formula & space group & functional & remark & mean electron mass [m_e] \\
\hline
barium zirconium vanadium oxide (BaZrV$_{2}$O$_{8}$) & P$\bar{3}$m1 & r²SCAN & - & 1.13 \\
indium aluminum phosphide (In$_{5}$AlP$_{6}$) & Pmm2 & PBEsol & - & 0.08 \\
lithium lutetium silver phosphide (LiLuAg$_{2}$P$_{2}$) & P$\bar{3}$m1 & r²SCAN & doubtful: the gap is so narrow that the bands may be inverted & 0.22 \\
magnesium beryllium zinc selenide (MgBeZn$_{2}$Se$_{4}$) & P3m1 & PBEsol+U & - & 0.15 \\
SrPb$_{2}$O$_{2}$I$_{2}$ & C2/m & r2SCAN+rVV10 & - & 0.51 \\
Ag2Ga2Te3S & C2 & r²SCAN & - & 0.10 \\
Pb$_{4}$GeTe$_{5}$ & I4/mmm & PBEsol & - & 0.14 \\
potassium bismuth zirconium oxide (KBiZr$_{2}$O$_{6}$) & P4mm & HSE06 & - & 1.35 \\
InBi5S2Se2Te5 & Cm & r2SCAN+D3(BJ) & - & 0.26 \\
Ca6HfSe8 & Fm-3m & PBEsol & - & 0.50 \\
lanthanum scandium indium nitride (LaSc$_{2}$In$_{3}$N$_{6}$) & P3m1 & r²SCAN & - & 0.65 \\
CdPb$_{4}$SSe$_{4}$ & I$\bar{4}$m2 & r²SCAN & - & 0.78 \\
Mg$_{4}$Zn$_{2}$S$_{4}$TeSe & Cm & HSE06 & - & 0.22 \\
Ga$_{2}$Al$_{2}$PSb$_{2}$As & C2 & MS1 & doubtful & 0.14 \\
Ba$_{2}$Mg$_{2}$As$_{2}$O & I4/mmm & r²SCAN & - & 0.22 \\
ordered Mg$_{0.2}$Hg$_{0.8}$S & R3m & r2SCAN+rVV10 & doubtful: the gap is so narrow that the bands may be inverted & 0.04 \\
Zn$_{3}$Ga$_{3}$Te$_{2}$SeI$_{3}$ & P31m & MS-PBEl & - & 0.15 \\
Cd$_{2}$ZnSeTe$_{2}$ & Cm & r²SCAN & - & 0.10 \\
Cd2MgBeS2Se2 & Pm & r²SCAN & - & 0.21 \\
Zn$_{4}$Se$_{2}$STe & Pm & rVV10+U & - & 0.10 \\
Mg$_{2}$Zn$_{3}$SSe$_{4}$ & R3m & vdW-DF2 & - & 0.13 \\
CdZnHg$_{2}$STe$_{3}$ & Amm2 & rSCAN & doubtful: the gap is so narrow that the bands may be inverted & 0.03 \\
Fr2LuAgI3Br3 & Fmm2 & r²SCAN & - & 0.27 \\
CuMg2AlTe4 & I-42m & PBEsol+U & - & 0.15 \\
manganese nickel palladium oxide (MnNiPdO$_{6}$) & P312 & r2SCAN+rVV10 & - & 0.98 \\
Cu2B2SSe3 & C2 & LDA & - & 0.41 \\
Zn2SnSeS3 & Cm & PBEsol+U & - & 0.21 \\
GaAl$_{3}$BAs$_{5}$ & R3m & r²SCAN & - & 0.11 \\
cadmium platinum hydride (CdPtH$_{6}$) & R$\bar{3}$ & LDA & - & 0.31 \\
PbB$_{2}$ZrS$_{6}$ & R$\bar{3}$ & TASK & - & 0.53 \\
Cs2K2NaLi3Te4 & Fmm2 & r²SCAN & - & 0.28 \\
Cd$_{4}$Zn$_{2}$SeS$_{3}$Te$_{2}$ & C2 & LDA & - & 0.07 \\